Relaxed structures from a DFT study of these cases:
- an As vacancy with added H near the interface of Al2O3 on As-terminated GaAs(001)
- an As vacancy near the interface of Al2O3 on As-terminated GaAs(001)

They can include metastable forms and reference structures, such as a clean host or a free molecule. Learned potentials proposed many of the starting structures, and made any amorphous part.

A periodic cell (Al56As55Ga48H5O78, charge +2, net moment 2 μB), relaxed in r2SCAN:
242
Lattice="11.3358 0 0 0 11.3358 0 -0.0883 -0.3394 31.3893" pbc="T T T"
As 10.138 3.98 0.2
As 3.603 3.52 0.277
As 1.243 6.622 0.284
As 7.506 7.316 0.333
As 0.867 0.394 0.389
H 11.242 5.119 0.356
As 10.329 10.012 0.58
As 4.837 10.141 0.739
As 6.545 0.568 0.922
Ga 8.5 5.399 1.566
Ga 11.29 2.475 1.744
Ga 2.727 5.292 1.711
Ga 5.353 2.666 1.75
Ga 0.071 8.063 1.83
Ga 5.88 8.192 1.912
Ga 2.76 11.018 1.908
Ga 8.568 10.927 2.09
As 7.056 3.954 3.021
As 4.243 6.75 3.089
As 1.375 3.88 3.22
As 9.874 6.719 3.183
As 4.134 1.166 3.303
As 9.918 1.171 3.301
As 1.45 9.494 3.277
As 7.147 9.546 3.477
Ga 5.666 5.351 4.531
Ga 8.424 2.598 4.614
Ga 11.293 5.31 4.614
Ga 0.022 10.994 4.65
Ga 2.764 2.556 4.733
Ga 2.881 8.091 4.655
Ga 5.622 11.057 4.69
Ga 8.569 8.086 4.763
As 4.269 3.965 6.035
As 1.41 6.711 6.038
As 1.392 1.077 6.096
As 7.067 1.141 6.052
As 9.868 3.946 6.06
As 7.056 6.705 6.067
As 4.231 9.584 6.059
As 9.963 9.584 6.085
Ga 5.657 2.545 7.481
Ga 11.292 2.503 7.469
Ga 2.835 5.336 7.474
Ga 8.476 5.336 7.509
Ga 0.035 8.159 7.485
Ga 5.668 8.183 7.462
Ga 2.824 10.998 7.501
Ga 8.503 11.023 7.45
As 4.251 1.104 8.886
As 9.902 1.091 8.891
As 1.401 3.91 8.87
As 7.073 3.929 8.921
As 4.248 6.771 8.868
As 9.913 6.766 8.888
As 1.422 9.576 8.914
As 7.088 9.61 8.867
Ga 2.82 2.509 10.302
Ga 8.507 2.513 10.313
Ga -0.007 5.333 10.293
Ga 5.665 5.386 10.3
Ga 2.843 8.155 10.309
Ga 8.489 8.188 10.297
Ga -0.02 10.996 10.303
Ga 5.693 11.044 10.302
As 1.405 1.079 11.709
As 7.107 1.128 11.746
As 4.235 3.978 11.689
As 9.891 3.955 11.732
As 1.425 6.726 11.711
As 7.079 6.781 11.738
As 4.292 9.574 11.682
As 9.892 9.589 11.722
Ga -0.019 2.521 13.099
Ga 5.722 2.659 13.087
Ga 11.293 8.112 13.084
Ga 2.865 10.968 13.059
Ga 2.851 5.35 13.171
Ga 8.496 5.397 13.19
Ga 5.695 8.215 13.17
Ga 8.505 11.012 13.166
As 4.343 1.134 14.368
As 1.453 9.484 14.425
As 9.908 1.147 14.542
As 1.394 3.931 14.567
As 9.956 6.743 14.596
As 4.254 6.802 14.617
As 7.091 9.608 14.607
As 7.053 4.03 14.663
Ga 2.608 2.161 15.644
Ga 0.181 11.065 15.761
Ga 5.675 11.133 15.91
Ga 8.42 8.048 16.041
Ga 8.525 2.539 16.1
Ga 11.225 5.197 16.079
Ga 2.676 8.085 16.075
As 5.454 5.291 16.156
As 9.971 9.732 17.007
As 3.716 10.184 17.131
As 1.878 0.631 17.357
As 7.021 1.102 17.493
As 10.114 3.612 17.539
As 1.387 6.507 17.543
Ga 6.999 6.747 17.509
H 5.961 2.192 17.65
H 0.329 7.567 17.794
Al 8.578 5.217 18.618
Al 6.928 8.427 19.398
Al 9.981 9.838 19.37
H 5.618 6.185 19.519
Al 4.202 10.351 19.479
O 8.106 10.014 19.639
O 9.654 6.132 19.699
O 10.853 8.359 19.959
O 5.309 0.339 20.112
O 5.155 8.928 20.069
O 2.523 10.404 20.141
O 8.175 4.272 20.191
O 2.314 7.619 20.206
Al 7.199 0.067 20.316
O 2.688 1.971 20.273
O 4.948 6.161 20.255
Al 1.427 0.595 20.439
O 5.421 3.248 20.443
Al 1.185 9.097 20.351
O -0.018 10.687 20.362
Al 1.536 5.943 20.467
O 8.207 1.522 20.591
Al 4.396 1.802 20.613
O 0.217 1.969 20.593
O 0.299 4.638 20.575
Al 4.051 7.654 20.616
O 2.779 4.632 20.651
Al 7.196 3.027 20.828
Al 1.475 3.296 20.896
Al 9.852 4.758 20.904
Al 9.585 7.424 20.928
O 7.762 7.852 20.885
Al 4.479 4.669 21.139
Al 9.956 1.664 21.29
O 9.663 3.252 22.085
O 9.629 8.947 22.148
O 1.075 9.089 22.125
O 7.301 10.778 22.094
O 9.707 6.057 22.163
Al 7.87 9.056 22.211
O 1.702 0.593 22.294
O 1.351 6.353 22.323
O 4.359 1.648 22.38
O 3.814 7.705 22.367
Al 10.96 10.15 22.385
O 10.125 0.406 22.503
O 6.958 2.827 22.618
O 1.467 3.431 22.832
O 4.766 4.757 22.81
Al 2.082 7.873 22.9
Al 3.326 0.33 23.014
O 4.135 10.219 23.003
O 6.631 8.479 23.349
Al 4.881 8.756 23.319
Al 8.541 3.026 23.425
Al 5.491 2.351 23.53
Al 1.325 1.815 23.568
Al 1.295 5.085 23.558
Al 7.558 0.153 23.737
Al 9.506 5.909 23.87
O 8.62 1.505 24.247
O 11.221 10.341 24.184
O 6.034 0.8 24.375
O 8.467 4.481 24.367
Al 10.06 0.392 24.547
O 2.712 1.098 24.495
Al 4.553 5.033 24.537
O 2.692 5.597 24.541
O 8.769 7.37 24.455
O 8.659 10.336 24.55
O -0.046 1.805 24.62
O 11.088 5.342 24.567
O 2.032 8.42 24.595
O 4.961 3.286 24.879
Al 6.613 7.623 24.965
O 4.83 8.166 24.987
O 6.254 5.893 25.087
Al 9.092 8.825 25.383
Al 0.76 9.443 25.35
Al 7.487 4.852 25.84
Al 3.398 8.964 25.821
Al 5.615 0.266 26.033
O 4.234 10.535 25.976
Al 2.843 0.482 26.171
Al 2.672 5.995 26.321
O 7.548 8.455 26.319
O 10.716 8.713 26.289
Al -0.017 1.948 26.401
O 4.073 4.963 26.428
Al 10.812 5.08 26.366
O 1.907 10.255 26.357
O 10.291 0.484 26.498
O 8.996 5.567 26.621
Al 4.716 3.339 26.675
O 4.476 1.473 26.812
O 1.705 1.799 26.827
O 7.008 -0.016 26.945
O 10.622 3.451 26.945
O 6.539 3.78 26.949
O 1.075 5.599 26.94
O 3.101 7.626 26.966
Al 7.715 8.341 28.049
Al 11.117 8.654 28.107
Al 10.32 0.278 28.271
O 3.744 3.096 28.41
Al 8.838 5.578 28.406
O 7.435 6.667 28.533
Al 1.769 2.33 28.558
O 9.412 8.578 28.635
Al 6.944 0.074 28.664
Al 4.45 1.345 28.731
O 11.172 1.753 28.71
Al 6.807 3.512 28.715
O 1.018 7.574 28.698
O 0.198 10.315 28.66
O 10.532 5.455 28.757
Al 2.94 7.654 28.764
Al 10.558 3.514 28.949
O 8.5 3.916 28.889
Al 1.025 5.698 28.87
O 5.137 -0.298 28.976
O 6.238 1.874 28.995
O 8.805 -0.01 29.141
O 2.668 0.843 29.072
O 1.072 3.856 29.102
O 2.89 5.844 29.065
O 4.838 7.74 29.286
O 7.118 9.494 29.262
O 5.659 4.801 29.388
O 2.93 9.382 29.374
Al 3.891 4.443 29.618
Al 1.749 10.707 29.564
Al 4.741 9.498 29.737
Al 6.089 6.511 29.76
Al 8.814 9.701 29.983
H 6.833 0.38 30.85

A periodic cell (Al56As55Ga48H5O78, charge +2, net moment 2 μB), relaxed in r2SCAN:
242
Lattice="11.3358 0 0 0 11.3358 0 -0.0883 -0.3394 31.3893" pbc="T T T"
As 10.147 3.981 0.201
As 3.621 3.524 0.27
As 1.252 6.619 0.288
As 7.524 7.317 0.322
As 0.878 0.389 0.391
H 11.253 5.121 0.357
As 10.337 10.004 0.571
As 4.852 10.135 0.743
As 6.559 0.563 0.93
Ga 8.518 5.398 1.559
Ga 11.306 2.464 1.732
Ga 5.369 2.664 1.744
Ga 2.742 5.286 1.71
Ga 0.083 8.063 1.829
Ga 5.899 8.186 1.906
Ga 2.777 11.013 1.903
Ga 8.587 10.916 2.089
As 7.08 3.943 3.015
As 4.267 6.737 3.082
As 1.393 3.865 3.213
As 9.893 6.709 3.181
As 4.155 1.159 3.299
As 9.94 1.16 3.297
As 1.473 9.485 3.272
As 7.168 9.533 3.474
Ga 5.691 5.336 4.523
Ga 8.449 2.584 4.606
Ga 11.316 5.296 4.604
Ga 2.906 8.078 4.644
Ga 0.047 10.981 4.642
Ga 2.786 2.545 4.726
Ga 5.645 11.045 4.682
Ga 8.592 8.073 4.758
As 7.097 1.121 6.044
As 4.299 3.946 6.028
As 1.441 6.691 6.028
As 1.423 1.057 6.088
As 9.9 3.926 6.052
As 7.085 6.683 6.059
As 4.261 9.564 6.051
As 9.993 9.565 6.078
Ga 5.699 8.158 7.45
Ga 8.535 11.002 7.44
Ga -0.01 2.482 7.457
Ga 5.688 2.522 7.47
Ga 2.869 5.317 7.463
Ga 8.511 5.316 7.498
Ga 0.069 8.137 7.473
Ga 2.856 10.975 7.49
As 4.29 1.073 8.876
As 9.941 1.064 8.88
As 1.443 3.883 8.857
As 7.112 3.903 8.906
As 4.284 6.746 8.861
As 9.955 6.739 8.879
As 1.458 9.55 8.904
As 7.126 9.575 8.853
Ga 2.863 2.48 10.287
Ga 8.545 2.485 10.294
Ga 0.039 5.302 10.278
Ga 5.709 5.357 10.284
Ga 2.879 8.13 10.3
Ga 8.532 8.159 10.285
Ga 0.019 10.968 10.291
Ga 5.731 11 10.283
As 1.453 1.046 11.694
As 7.156 1.077 11.715
As 4.294 3.937 11.672
As 9.938 3.92 11.714
As 1.469 6.692 11.702
As 7.129 6.744 11.726
As 4.333 9.538 11.678
As 9.935 9.558 11.713
Ga 0.019 2.475 13.077
Ga 5.778 2.593 13.054
Ga 2.92 5.323 13.141
Ga -0.001 8.078 13.073
Ga 2.909 10.939 13.052
Ga 8.553 5.36 13.172
Ga 5.741 8.169 13.157
Ga 8.549 10.981 13.157
As 4.396 1.1 14.365
As 1.501 9.446 14.406
As 9.969 1.096 14.541
As 1.466 3.882 14.512
As 7.134 3.938 14.619
As 4.332 6.736 14.609
As 9.978 6.731 14.594
As 7.114 9.591 14.588
Ga 2.65 2.114 15.631
Ga 0.215 10.985 15.773
Ga 5.705 11.096 15.926
Ga 0.027 5.197 15.996
Ga 2.75 8.062 16.035
Ga 8.426 8.06 16.05
Ga 8.601 2.486 16.105
As 5.53 5.141 16.092
As 9.933 9.752 17.045
As 3.751 10.15 17.145
As 1.919 0.589 17.344
Ga 6.971 6.656 17.423
As 7.104 1.021 17.512
As 10.284 3.549 17.51
As 1.47 6.508 17.494
H 6.073 2.128 17.724
H 0.402 7.569 17.732
Al 9.046 5.523 18.086
Al 9.997 9.89 19.419
Al 4.205 10.312 19.513
Al 6.319 7.458 19.633
O 9.633 6.095 19.651
H 7.566 5.086 19.88
O 10.817 8.358 19.96
O 8.384 10.212 20.034
O 5.28 0.353 20.091
O 5.026 8.821 20.083
O 2.2 7.596 20.233
O 2.526 10.392 20.176
Al 7.217 0.15 20.283
O 2.657 1.988 20.287
O 5.031 6.305 20.379
Al 1.141 9.112 20.389
O 0.025 10.685 20.364
Al 1.419 0.593 20.484
O 5.37 3.28 20.467
O 7.955 4.473 20.537
O 8.15 1.663 20.577
Al 4.364 1.814 20.628
O 0.192 1.975 20.612
O 0.277 4.644 20.591
Al 1.492 5.948 20.58
O 2.771 4.682 20.681
Al 3.9 7.616 20.708
O 7.678 7.792 20.755
Al 1.466 3.303 20.918
Al 9.834 4.787 20.907
Al 9.513 7.449 20.886
Al 7.078 3.04 20.959
Al 4.495 4.785 21.139
Al 9.917 1.677 21.291
Al 7.787 9.211 21.887
O 9.607 3.284 22.058
O 9.697 6.1 22.131
O 9.528 8.925 22.141
O 7.176 10.913 22.109
O 0.995 9.085 22.166
O 1.69 0.618 22.322
O 4.343 1.657 22.395
O 1.302 6.364 22.388
O 3.711 7.744 22.44
Al 10.858 10.123 22.416
O 10.074 0.406 22.487
O 6.909 2.832 22.711
O 4.747 4.797 22.823
O 1.443 3.447 22.854
Al 3.309 0.349 23.037
Al 2.008 7.9 22.975
O 4.113 10.244 23.013
O 6.637 8.523 23.195
Al 4.887 8.787 23.282
Al 8.523 3.05 23.449
Al 1.31 1.829 23.596
Al 5.441 2.337 23.589
Al 1.283 5.089 23.608
Al 7.52 0.171 23.757
Al 9.489 5.948 23.847
O 11.168 10.347 24.202
O 8.602 1.531 24.259
O 6.005 0.815 24.433
O 8.466 4.519 24.364
O 2.705 1.124 24.518
Al 4.554 5.073 24.545
O 8.716 7.381 24.464
Al 10.02 0.409 24.584
O 11.265 1.814 24.634
O 11.062 5.375 24.573
O 2.678 5.618 24.573
O 2.008 8.463 24.649
O 8.639 10.39 24.588
Al 6.687 7.654 24.844
O 4.904 3.314 24.897
O 4.881 8.217 24.953
O 6.255 5.93 25.056
Al 9.08 8.86 25.366
Al 0.74 9.497 25.388
Al 7.477 4.901 25.837
Al 3.432 8.969 25.807
O 4.21 10.552 26.021
Al 5.599 0.272 26.08
Al 2.826 0.514 26.2
Al 2.67 6.016 26.348
O 7.536 8.493 26.289
O 10.696 8.731 26.297
Al -0.036 1.973 26.42
Al 10.792 5.113 26.373
O 1.863 10.325 26.392
O 10.27 0.51 26.523
O 4.085 5.008 26.454
O 8.985 5.599 26.628
Al 4.7 3.371 26.688
O 4.465 1.497 26.838
O 1.691 1.851 26.831
O 6.533 3.813 26.944
O 1.062 5.626 26.946
O 6.998 0.001 26.983
O 10.605 3.482 26.952
O 3.114 7.654 26.967
Al 7.691 8.376 28.015
Al 11.097 8.674 28.112
Al 10.302 0.3 28.295
O 3.725 3.128 28.419
Al 8.827 5.618 28.411
O 7.418 6.702 28.517
Al 1.76 2.365 28.562
O 9.389 8.594 28.632
Al 6.934 0.106 28.697
O 11.155 1.781 28.716
Al 6.802 3.545 28.71
O 1.012 7.604 28.7
O 0.177 10.334 28.676
Al 4.44 1.38 28.751
O 10.52 5.489 28.766
Al 2.937 7.684 28.765
Al 10.543 3.545 28.95
O 8.492 3.954 28.898
Al 1.013 5.727 28.873
O 5.129 -0.258 29.013
O 6.23 1.912 29.008
O 2.653 0.871 29.069
O 1.056 3.885 29.111
O 2.88 5.871 29.06
O 8.792 0.002 29.172
O 4.828 7.76 29.296
O 7.093 9.504 29.263
O 5.652 4.831 29.387
O 2.932 9.409 29.375
Al 1.743 10.727 29.55
Al 3.887 4.475 29.619
Al 6.088 6.539 29.75
Al 4.747 9.518 29.739
Al 8.791 9.696 29.988
H 6.852 0.378 30.859

A periodic cell (Al56As55Ga48H5O78, charge +1, net moment 1 μB), relaxed in r2SCAN:
242
Lattice="11.3358 0 0 0 11.3358 0 -0.0883 -0.3394 31.3893" pbc="T T T"
As 9.63 3.463 0.056
As 3.643 3.524 0.269
As 1.134 6.53 0.276
As 7.546 7.306 0.312
As 0.878 0.4 0.384
H 0.067 5.475 0.513
As 10.332 10.019 0.555
As 4.863 10.147 0.737
As 6.572 0.582 0.923
Ga 8.584 5.279 1.403
Ga 11.17 2.516 1.633
Ga 2.713 5.267 1.7
Ga 5.389 2.673 1.756
Ga 0.047 8.063 1.818
Ga 5.904 8.173 1.882
Ga 2.766 11.012 1.889
Ga 8.585 10.934 2.085
As 7.084 3.964 3.01
As 4.248 6.729 3.061
As 9.85 6.673 3.127
As 1.328 3.844 3.165
As 4.136 1.157 3.287
As 9.948 1.154 3.305
As 1.451 9.478 3.256
As 7.154 9.53 3.458
Ga 5.663 5.316 4.506
Ga 8.421 2.564 4.584
Ga 11.281 5.29 4.567
Ga 2.876 8.062 4.625
Ga 0.015 10.961 4.64
Ga 2.726 2.53 4.689
Ga 8.56 8.035 4.722
Ga 5.616 11.03 4.668
As 7.063 1.107 6.039
As 4.246 3.929 6.009
As 9.866 3.917 6.039
As 1.403 6.675 6.016
As 4.227 9.549 6.044
As 1.389 1.04 6.088
As 7.046 6.67 6.054
As 9.952 9.534 6.066
Ga 11.28 2.467 7.444
Ga 5.659 8.141 7.444
Ga 8.493 10.978 7.429
Ga 5.638 2.504 7.452
Ga 2.823 5.297 7.451
Ga 8.47 5.296 7.488
Ga 0.027 8.117 7.462
Ga 2.819 10.957 7.486
As 9.895 1.047 8.879
As 4.248 1.056 8.88
As 1.393 3.865 8.858
As 7.059 3.883 8.905
As 4.236 6.728 8.86
As 9.911 6.723 8.879
As 1.411 9.53 8.906
As 7.081 9.558 8.86
Ga 2.805 2.454 10.285
Ga 8.49 2.464 10.298
Ga -0.013 5.286 10.277
Ga 5.651 5.332 10.285
Ga 2.827 8.104 10.302
Ga 8.488 8.141 10.289
Ga 11.305 10.949 10.293
Ga 5.68 10.978 10.291
As 1.398 1.027 11.709
As 7.106 1.051 11.732
As 4.219 3.919 11.683
As 9.881 3.915 11.718
As 1.418 6.665 11.72
As 7.07 6.724 11.729
As 4.265 9.52 11.69
As 9.887 9.542 11.727
Ga 5.696 2.561 13.046
Ga 11.289 2.465 13.078
Ga 11.288 8.057 13.086
Ga 2.835 10.907 13.082
Ga 2.837 5.276 13.18
Ga 8.492 5.35 13.187
Ga 5.686 8.154 13.154
Ga 8.503 10.963 13.186
As 4.335 1.066 14.388
As 9.966 1.062 14.549
As 1.43 9.415 14.458
As 1.379 3.84 14.579
As 7.06 3.899 14.604
As 4.275 6.71 14.627
As 9.917 6.73 14.611
As 7.074 9.529 14.599
Ga 2.583 2.053 15.671
Ga 0.094 10.869 15.881
Ga 5.674 11.049 15.918
Ga 11.233 5.196 16.024
Ga 8.491 2.382 16.054
As 5.46 5.097 16.106
Ga 2.704 8.035 16.061
Ga 8.497 8.135 16.114
As 9.572 10.085 17.139
As 3.73 10.104 17.171
Ga 6.949 6.696 17.315
As 1.885 0.503 17.384
As 7.027 0.996 17.535
As 9.99 3.655 17.472
As 1.377 6.481 17.536
H 5.934 2.08 17.695
H 0.334 7.583 17.699
Al 8.459 5.138 18.606
H 10.451 6.463 19.052
Al 10.032 9.837 19.415
Al 4.267 10.268 19.529
O 9.701 6.157 19.594
Al 6.417 7.353 19.71
O 10.875 8.295 20.026
O 5.326 0.316 20.092
O 5.116 8.767 20.082
O 8.414 10.152 20.14
O 2.725 1.991 20.247
O 2.292 7.587 20.249
O 2.587 10.362 20.188
Al 7.27 0.15 20.294
O 8.206 4.406 20.263
Al 1.485 0.578 20.449
O 5.477 3.273 20.41
Al 1.215 9.099 20.417
O 0.076 10.64 20.385
O 5.114 6.264 20.475
O 8.248 1.644 20.555
Al 4.443 1.806 20.58
O 0.252 1.969 20.582
O 0.332 4.652 20.56
Al 1.576 5.944 20.575
O 2.842 4.669 20.69
Al 3.983 7.597 20.752
O 7.764 7.746 20.815
Al 7.231 3.096 20.853
Al 1.53 3.285 20.91
Al 9.916 4.708 20.965
Al 9.571 7.498 21.039
Al 4.569 4.712 21.142
Al 9.984 1.659 21.282
Al 7.84 9.271 21.879
O 9.716 3.261 22.095
O 9.736 6.058 22.134
O 7.204 10.958 22.126
O 9.583 8.938 22.203
O 1.056 9.065 22.188
O 1.763 0.635 22.293
O 4.395 1.718 22.346
O 1.353 6.353 22.383
Al 10.938 10.139 22.422
O 10.146 0.409 22.485
O 3.78 7.723 22.482
O 7.008 2.927 22.616
O 1.479 3.455 22.837
O 4.815 4.537 22.849
O 4.152 10.269 22.923
Al 3.401 0.407 23.028
Al 2.067 7.883 23.003
O 6.675 8.555 23.179
Al 4.931 8.838 23.291
Al 8.574 3.065 23.445
Al 5.445 2.601 23.466
Al 1.343 1.826 23.576
Al 1.318 5.086 23.622
Al 7.515 0.232 23.772
Al 9.534 5.947 23.886
O 8.641 1.552 24.248
O 11.214 10.36 24.207
O 6.013 0.955 24.371
O 8.496 4.531 24.364
O 8.76 7.404 24.436
O 2.744 1.159 24.497
Al 10.05 0.421 24.577
O -0.036 1.825 24.614
Al 4.588 5.072 24.583
O 11.111 5.392 24.591
O 2.74 5.638 24.551
O 8.661 10.422 24.572
O 2.05 8.471 24.662
Al 6.721 7.685 24.832
O 4.949 3.338 24.952
O 6.282 5.949 25.013
O 4.925 8.266 24.958
Al 9.117 8.889 25.346
Al 0.783 9.513 25.4
Al 7.501 4.919 25.843
Al 3.47 9.026 25.819
O 4.254 10.617 25.936
Al 5.614 0.384 26.011
Al 2.862 0.562 26.186
O 7.575 8.517 26.265
O 10.729 8.752 26.29
Al -0.014 2.005 26.405
Al 10.829 5.132 26.434
Al 2.709 6.06 26.351
O 1.929 10.344 26.382
O 10.306 0.528 26.505
O 4.122 5.057 26.46
O 9.009 5.646 26.601
Al 4.722 3.409 26.73
O 4.463 1.534 26.84
O 1.714 1.881 26.818
O 6.999 0.068 26.929
O 10.616 3.494 26.933
O 1.118 5.644 26.948
O 6.551 3.86 26.959
O 3.158 7.695 26.964
Al 7.71 8.406 27.995
Al 11.117 8.693 28.115
Al 10.331 0.327 28.28
O 3.758 3.17 28.419
Al 8.848 5.667 28.389
O 7.425 6.737 28.486
Al 6.947 0.148 28.649
Al 1.734 2.376 28.564
O 9.406 8.613 28.618
O 11.2 1.796 28.702
Al 6.819 3.583 28.734
O 10.551 5.521 28.712
O 1.043 7.632 28.688
O 0.202 10.355 28.657
Al 4.448 1.411 28.753
Al 2.967 7.715 28.762
O 8.493 4.026 28.866
Al 1.045 5.753 28.904
O 5.145 -0.228 28.99
O 6.242 1.942 28.986
O 8.806 0.02 29.117
O 2.664 0.901 29.064
Al 10.544 3.561 29.089
O 1.071 3.909 29.139
O 2.911 5.907 29.073
O 7.106 9.541 29.227
O 4.85 7.795 29.284
O 5.664 4.867 29.393
O 2.953 9.439 29.369
Al 3.905 4.502 29.638
Al 1.759 10.752 29.558
Al 6.111 6.574 29.742
Al 4.771 9.553 29.734
Al 8.799 9.734 29.965
H 6.865 0.407 30.855

A periodic cell (Al56As55Ga48H5O78, charge +1, net moment 1 μB), relaxed in r2SCAN:
242
Lattice="11.3358 0 0 0 11.3358 0 -0.0883 -0.3394 31.3893" pbc="T T T"
As 9.637 3.459 0.038
As 3.657 3.515 0.255
As 1.14 6.52 0.27
As 7.553 7.3 0.306
As 0.894 0.398 0.381
H 0.074 5.465 0.512
As 10.352 10.014 0.558
As 4.873 10.142 0.732
As 6.584 0.577 0.921
Ga 8.595 5.273 1.395
Ga 11.179 2.514 1.621
Ga 2.725 5.258 1.69
Ga 5.401 2.669 1.751
Ga 0.062 8.056 1.817
Ga 5.915 8.168 1.879
Ga 2.779 11.008 1.887
Ga 8.6 10.929 2.084
As 7.097 3.959 3.005
As 4.259 6.722 3.054
As 9.862 6.667 3.122
As 1.34 3.838 3.158
As 4.15 1.154 3.284
As 9.961 1.153 3.299
As 1.466 9.473 3.254
As 7.166 9.526 3.454
Ga 5.677 5.311 4.502
Ga 8.434 2.561 4.582
Ga 11.295 5.285 4.563
Ga 2.891 8.056 4.622
Ga 0.028 10.958 4.637
Ga 2.739 2.527 4.685
Ga 8.574 8.03 4.718
Ga 5.63 11.026 4.667
As 7.078 1.103 6.038
As 4.26 3.925 6.006
As 9.88 3.913 6.037
As 1.416 6.671 6.015
As 4.241 9.544 6.042
As 1.403 1.036 6.085
As 7.06 6.665 6.05
As 9.965 9.53 6.063
Ga 11.295 2.464 7.443
Ga 5.676 8.137 7.442
Ga 8.507 10.974 7.431
Ga 5.652 2.5 7.453
Ga 2.838 5.293 7.451
Ga 8.484 5.292 7.487
Ga 0.041 8.114 7.461
Ga 2.833 10.953 7.485
As 9.911 1.044 8.879
As 4.261 1.052 8.88
As 1.408 3.86 8.858
As 7.075 3.879 8.904
As 4.255 6.724 8.857
As 9.924 6.721 8.878
As 1.426 9.528 8.905
As 7.095 9.554 8.861
Ga 2.819 2.449 10.289
Ga 8.509 2.462 10.299
Ga 0.003 5.284 10.275
Ga 5.668 5.329 10.287
Ga 2.847 8.102 10.298
Ga 8.502 8.138 10.293
Ga -0.015 10.947 10.297
Ga 5.693 10.975 10.294
As 1.411 1.022 11.718
As 7.12 1.047 11.731
As 4.234 3.916 11.683
As 9.898 3.915 11.719
As 1.441 6.665 11.71
As 7.087 6.719 11.735
As 4.277 9.518 11.695
As 9.9 9.541 11.732
Ga 5.715 2.56 13.046
Ga -0.033 2.467 13.083
Ga -0.018 8.059 13.076
Ga 2.846 10.899 13.096
Ga 2.851 5.275 13.179
Ga 8.515 5.35 13.195
Ga 5.699 8.149 13.158
Ga 8.517 10.964 13.194
As 4.357 1.064 14.387
As 1.435 9.41 14.477
As 9.966 1.076 14.559
As 1.392 3.847 14.579
As 7.075 3.897 14.606
As 4.279 6.716 14.629
As 9.967 6.725 14.603
As 7.088 9.518 14.609
Ga 2.601 2.062 15.656
Ga 0.097 10.887 15.885
Ga 5.681 11.038 15.925
Ga 8.507 2.403 16.088
As 5.485 5.111 16.096
Ga 11.254 5.186 16.051
Ga 2.691 8.009 16.088
Ga 8.579 8.137 16.095
As 9.553 10.129 17.141
Ga 7.015 6.696 17.244
As 3.713 10.116 17.155
As 1.885 0.53 17.372
As 7.027 0.983 17.548
As 9.993 3.68 17.5
As 1.381 6.466 17.569
H 5.928 2.056 17.735
H 0.329 7.537 17.777
Al 8.589 5.278 18.677
Al 10.008 9.841 19.415
Al 6.229 7.42 19.481
Al 4.217 10.318 19.503
O 9.672 6.173 19.746
O 10.924 8.357 19.981
O 5.049 8.808 20.045
O 5.292 0.336 20.104
O 8.311 10.026 20.132
O 8.132 4.385 20.247
O 2.257 7.619 20.232
O 2.549 10.408 20.186
Al 7.236 0.13 20.255
O 2.695 2.003 20.281
O 5.43 3.288 20.431
O 5.048 6.305 20.354
Al 1.207 9.134 20.406
O 0.025 10.684 20.417
Al 1.445 0.611 20.467
Al 1.518 5.954 20.481
O 8.218 1.613 20.555
Al 4.41 1.828 20.606
O 0.225 1.986 20.603
O 0.296 4.646 20.593
O 2.802 4.689 20.653
Al 3.931 7.623 20.735
Al 7.19 3.079 20.849
Al 1.498 3.316 20.921
O 7.579 7.645 20.886
Al 9.857 4.768 20.954
Al 9.748 7.44 20.99
Al 4.529 4.766 21.105
Al 9.953 1.68 21.289
H 7.316 6.984 21.549
Al 7.849 9.301 21.887
O 9.665 3.277 22.087
O 9.579 8.907 22.133
O 7.205 10.965 22.129
O 9.701 6.077 22.208
O 1.046 9.086 22.18
O 1.722 0.638 22.314
O 1.314 6.373 22.349
O 4.376 1.707 22.375
Al 10.928 10.159 22.398
O 10.094 0.412 22.493
O 3.76 7.759 22.46
O 6.967 2.887 22.63
O 4.8 4.83 22.789
O 1.477 3.468 22.851
O 4.173 10.288 22.943
Al 3.356 0.389 23.021
Al 2.045 7.882 22.985
O 6.678 8.534 23.161
Al 4.925 8.835 23.282
Al 8.548 3.069 23.443
Al 5.496 2.403 23.538
Al 1.344 1.85 23.594
Al 1.297 5.114 23.6
Al 7.548 0.216 23.773
Al 9.525 5.949 23.942
O 11.199 10.357 24.191
O 8.631 1.559 24.266
O 6.033 0.879 24.412
O 8.472 4.527 24.372
O 2.744 1.15 24.502
Al 4.586 5.106 24.52
O 2.709 5.675 24.533
O 8.743 7.42 24.456
Al 10.055 0.429 24.577
O -0.039 1.827 24.625
O 11.107 5.397 24.617
O 2.046 8.485 24.646
O 8.666 10.408 24.568
O 4.951 3.354 24.867
Al 6.722 7.694 24.853
O 4.929 8.279 24.95
O 6.287 5.969 25.036
Al 9.116 8.892 25.373
Al 0.774 9.517 25.385
Al 7.488 4.921 25.846
Al 3.459 9.016 25.811
O 4.247 10.598 25.983
Al 5.624 0.332 26.062
Al 2.858 0.555 26.191
Al 2.703 6.053 26.326
O 7.566 8.538 26.283
O 10.73 8.753 26.292
Al -0.015 2 26.422
O 4.112 5.041 26.409
O 1.913 10.347 26.372
O 10.305 0.519 26.505
Al 10.834 5.133 26.459
O 9.003 5.647 26.595
Al 4.721 3.405 26.672
O 4.482 1.538 26.817
O 1.721 1.887 26.808
O 10.611 3.49 26.949
O 6.537 3.841 26.937
O 7.023 0.048 26.959
O 1.13 5.632 26.957
O 3.156 7.684 26.952
Al 7.709 8.416 28.012
Al 11.124 8.691 28.117
Al 10.338 0.318 28.282
O 3.753 3.169 28.398
Al 8.846 5.67 28.384
O 7.427 6.742 28.484
Al 1.758 2.385 28.554
O 9.41 8.617 28.621
Al 6.96 0.15 28.679
Al 4.457 1.418 28.745
O 11.215 1.788 28.685
Al 6.812 3.584 28.716
O 10.555 5.523 28.683
O 1.05 7.63 28.686
O 0.21 10.35 28.657
Al 2.974 7.712 28.751
O 8.482 4.032 28.852
Al 1.054 5.751 28.902
O 5.15 -0.225 28.986
O 2.675 0.897 29.044
O 6.246 1.943 28.987
O 8.82 0.019 29.135
Al 10.552 3.552 29.066
O 1.075 3.907 29.136
O 2.92 5.906 29.071
O 4.858 7.798 29.271
O 7.112 9.545 29.251
O 5.664 4.869 29.375
O 2.961 9.437 29.358
Al 3.909 4.497 29.623
Al 1.768 10.752 29.551
Al 6.113 6.572 29.737
Al 4.776 9.554 29.728
Al 8.811 9.731 29.98
H 6.876 0.408 30.852
